Calculated properties

PBEsol run on CoRu [Cmcm] (remark: without LO-TO splitting) finished: highest zone-center phonon = 342 cm-1